Computed values

r2SCAN+SOC gives monoclinic Ag$_{8}$CuSn$_{2}$ (C2/m, No. 12) a DOS within ~0.4 eV of E$_{F}$ of 0.270 states/eV per atom.
rSCAN predicts that a (111)-oriented slab of AuGa$_{2}$ (about 10 Å thick, with Sb for the outermost Ga) has a DOS within ~0.2 eV of E$_{F}$ of 0.317 states/eV per atom.
GGA-PBEsol predicts that triclinic LaPd$_{8}$In$_{2}$ (P-1, No. 2) (remark: doubtful: it relaxed to a cell whose proportions differ from the given one's by over 8%) has an elastic Debye temperature θ$_{D}$ of 246.6 K.
Stillinger-Weber (force field) predicts that orthorhombic Zn$_{7}$S$_{3}$Te$_{2}$Se$_{2}$ (Imm2, No. 44) has a G$_{H}$ of 34.50 GPa, a VRH-averaged elastic modulus E of 91.52 GPa, a highest Γ-point phonon frequency of the simulation cell of 448.8 1/cm, an enthalpy of mixing ΔH$_{mix}$ from the Imm2 end members Zn$_{7}$S$_{3}$Te$_{4}$ and Zn$_{7}$S$_{3}$Se$_{4}$ of 9.587 meV atom⁻¹, a Poisson's ratio (Hill) of 0.327 and a polycrystalline longitudinal sound velocity of 5.209 km s⁻¹.
r2SCAN+SOC gives mercury on the zinc site (Hg$_\text{Zn}$) (site 1 of 3) in tetragonal Sr$_{2}$PdAg$_{3}$Zn$_{4}$ (P-4m2, No. 115) (12.5% Hg) a DOS within ~0.4 eV of E$_{F}$ of 0.434 states/eV per atom.
PET-OMat-S (machine-learned potential) gives tetragonal NiHfAs$_{2}$ (100) (P4/nmm, No. 129) (5.7 Å film) a surface energy of 1.2 J m-2.
r2SCAN+SOC predicts that the (100) surface of Ir3CuZn4 (I4/mmm) (6.3 Å film) (remark: doubtful) has a DOS within ~0.2 eV of E$_{F}$ of 0.517 states/eV per atom.
GGA-PBEsol gives a neutral tellurium antisite on the molybdenum site (Te$_\text{Mo}$) (site 2 of 2) in triclinic WMo$_{2}$VTe$_{8}$ (P1, No. 1) (24-atom cell) a DOS within ~0.4 eV of E$_{F}$ of 0.299 states/eV per atom, a spin polarization ratio near the Fermi energy of 3.77 %, a total spin moment per cell of 1.225 μ_B and a highest spin moment of any atom of 1.605 μ_B.